Task: estimate the HSE12 result for BaInVF6 (P3m1, no. 156) (uud state).
Answer: computed electronic band gap 3.82 eV

Q: What does DFT-r2SCAN give for MgRh4Al3 (Cmmm, no. 65)?
A: The enthalpy of formation is -1.07 eV/atom.

Q: What does DFT-HSE06 give for RuBi2 (Fm-3m, no. 225) (remark: without LO-TO splitting)?
A: The maximum zone-center phonon frequency (no LO-TO splitting) is 147 cm^-1.

Q: What does vdW-DF2 give for Mg3LaY2Ag3 (Amm2)?
A: The enthalpy of formation is -0.32 eV/atom.